Computed values

AM05 run on NiAs-type CrSb(10-10) surface, 13.5 Å thin film finished: density of states within about 0.2 eV of the Fermi level = 0.549 states/eV per atom, spin polarisation near the Fermi level = 30.31 %, largest spin moment on one atom = 3.136 μB
GGA-PBE run on Co1 Pd1 [#187] finished: density of states within about 0.2 eV of the Fermi level = 0.968 states/eV per atom, mean Fermi velocity = 3.547 10⁵ m/s, spin polarisation near the Fermi level = -72.84 %, largest spin moment on one atom = 1.985 μB; vs experiment: Co1 Pd1 (phase not stated): ordered moment = 1.97 μB (for Co, neutron diffraction)
GGA-PBE run on Pb1 Sc2(10-10) surface [#194], 17.8 Å thin film finished: density of states within about 0.2 eV of the Fermi level = 1.639 states/eV per atom
GGA-PBE run on Ir1 Ru1 [#166] finished: density of states within about 0.2 eV of the Fermi level = 0.966 states/eV per atom, mean Fermi velocity = 6.198 10⁵ m/s
GGA-PBEsol run on Ba1 Sn5(11-20) surface [#191], 5.3 Å thin film (remark: doubtful) finished: density of states within about 0.2 eV of the Fermi level = 0.420 states/eV per atom
r²SCAN run on Bi2 Ca1 [#63] finished: density of states within about 0.2 eV of the Fermi level = 0.319 states/eV per atom
PW91 run on Co1 Ge1 Ni1 Si1(001) surface [#11], 17.8 Å thin film finished: density of states within about 0.2 eV of the Fermi level = 0.556 states/eV per atom
RPBE run on Mn1 Nb1, film, in (010) orientation,, ≈11-Å-thick layer, film plane {110} in the underlying cubic frame, outermost Mn exchanged for V finished: density of states within about 0.2 eV of the Fermi level = 1.093 states/eV per atom, spin polarisation near the Fermi level = 20.20 %, largest spin moment on one atom = 2.059 μB
GGA-PBEsol run on Ti3MoN2 [Imm2] finished: density of states within about 0.2 eV of the Fermi level = 0.704 states/eV per atom
GGA-PBEsol run on Fe, film, in (111) orientation,, thickness of about 7 Å, with substitution of the outermost Fe by Co finished: density of states within about 0.2 eV of the Fermi level = 1.107 states/eV per atom, spin polarisation near the Fermi level = -10.84 %, largest spin moment on one atom = 2.504 μB
GGA-PBE run on C54 TiGe2(001) surface [#70], 8.8 Å thin film finished: density of states within about 0.2 eV of the Fermi level = 0.955 states/eV per atom
RPBE run on δ-TiH2 [Fm-3m], (110) surface, 9.3 Å film finished: density of states within about 0.2 eV of the Fermi level = 0.552 states/eV per atom
GGA-PBE run on Co1 Fe1(100) surface [#12], 16.9 Å thin film finished: density of states within about 0.2 eV of the Fermi level = 0.884 states/eV per atom, spin polarisation near the Fermi level = -66.67 %, largest spin moment on one atom = 2.906 μB
GGA-PBEsol run on RhPt [R-3m], (11-20) surface, 6.8 Å film finished: density of states within about 0.2 eV of the Fermi level = 1.904 states/eV per atom
PW91 run on Cu2 Rh1(001) surface [#139], 21.8 Å thin film finished: density of states within about 0.2 eV of the Fermi level = 1.124 states/eV per atom
GGA-PBEsol run on Co1 Rh1(11-20) surface [#187], 6.6 Å thin film finished: density of states within about 0.2 eV of the Fermi level = 1.409 states/eV per atom, spin polarisation near the Fermi level = -39.88 %, largest spin moment on one atom = 2.043 μB
GGA-PBEsol run on NaCl-type LuBi(001) surface, 12.3 Å thin film finished: density of states within about 0.2 eV of the Fermi level = 0.157 states/eV per atom
GGA-PBEsol run on C1 Mo1 N1 Ta1 [#156] finished: density of states within about 0.2 eV of the Fermi level = 0.260 states/eV per atom
LDA run on Al1 B1 N1 Sb1(11-20) surface [#160], 10.2 Å thin film finished: density of states within about 0.2 eV of the Fermi level = 0.124 states/eV per atom
LDA run on Re1 S4 W1 [#6] finished: density of states within about 0.2 eV of the Fermi level = 0.442 states/eV per atom
optB88-vdW run on B2 FeRh [Pm-3m], (110) surface, 8.5 Å film finished: density of states within about 0.2 eV of the Fermi level = 0.850 states/eV per atom, spin polarisation near the Fermi level = -63.26 %, largest spin moment on one atom = 3.219 μB
rev-vdW-DF2 run on 4Hc-TaSe2 [#186], freestanding sheet, 3 ML finished: density of states within about 0.2 eV of the Fermi level = 0.782 states/eV per atom
GGA-PBE run on Al1 Ru1 W1 [#156] finished: density of states within about 0.2 eV of the Fermi level = 0.760 states/eV per atom, mean Fermi velocity = 3.880 10⁵ m/s
GGA-PBE run on 1T-NiTe2 [#164] finished: density of states within about 0.2 eV of the Fermi level = 0.524 states/eV per atom, mean Fermi velocity = 6.102 10⁵ m/s
LDA run on α-Sn(110) surface, 14.1 Å thick hydrogen-passivated film (remark: doubtful) finished: density of states within about 0.2 eV of the Fermi level = 0.017 states/eV per atom
rev-vdW-DF2 run on HfSTe [P3m1] finished: density of states within about 0.2 eV of the Fermi level = 0.165 states/eV per atom
LDA run on Au1 Bi1 Cu1 [#129] finished: density of states within about 0.2 eV of the Fermi level = 0.376 states/eV per atom
GGA-PBEsol run on Bh-ordered CoPt(11-20) surface, 8.0 Å thin film finished: density of states within about 0.2 eV of the Fermi level = 1.360 states/eV per atom, spin polarisation near the Fermi level = -74.54 %, largest spin moment on one atom = 2.011 μB
r²SCAN run on TaGeSi [P3212], (0001) surface, 11.2 Å film (remark: doubtful) finished: density of states within about 0.2 eV of the Fermi level = 0.614 states/eV per atom
GGA-PBE run on rock-salt HfC(110) surface [#225], 9.8 Å thin film finished: density of states within about 0.2 eV of the Fermi level = 0.316 states/eV per atom
GGA-PBEsol run on C1 Hf1 N1 W1(11-20) surface [#156], 5.9 Å thin film finished: density of states within about 0.2 eV of the Fermi level = 0.541 states/eV per atom
GGA-PBE run on Ir1 O4 Ti1(100) surface [#65], 9.6 Å thin film finished: density of states within about 0.2 eV of the Fermi level = 0.623 states/eV per atom